First-principles data

Compound	Space group	System	Method	Remark	Electron work function [eV]
NbNi2Te2Se	P21/m	sheet, 2 layers	LDA	-	4.91
V2MoO6 (001)	P4_2/mnm	8.2 Å thin film	v2-sregTM	-	4.33
Y2RuFe3 (10-10)	P6_3/mmc	8.7 Å thin film	HSE06	doubtful	2.78
ordered Hf0.4Zr0.4Ti0.2N (110)	I4mm	9.0 Å thin film	r2SCAN+SOC	-	2.04
TiWO3 (100)	C2/m	15.6 Å thin film	r2SCAN	-	4.05
MgZrPdZn (110)	F-43m	4.6 Å thin film	HSE06	-	3.84
CuAsSe (100)	Pnma	11.6 Å thin film	PBEsol	doubtful	4.40
CoCu2 (11-20)	P-6m2	3.7 Å thin film	r2SCAN	-	4.42